compound & method & smallest bond length between O of the adsorbate and Ru of the surface [Å] & smallest bond length between C of the adsorbate and Ru of the surface [Å] & d$_{max}$(C-C) within the adsorbate [Å] & longest C-O bond length in the adsorbate [Å] \\
\hline
CH3C(O)2CHC(CH3)O adsorbed on Ru(10-15) & rev-vdW-DF2 & 2.04 & 2.18 & 1.53 & 1.43 \\